Calculations on the P-decorated Σ3(111)/[1-10] coherent twin GB in fcc-Cu (1.51 solute atoms/nm²) with r2SCAN (remark: this method missed its lab check; the solute's site lies off the boundary plane) yield a segregation energy from its most stable site in bulk Cu (negative if bound) (most stable site) of -0.03 eV.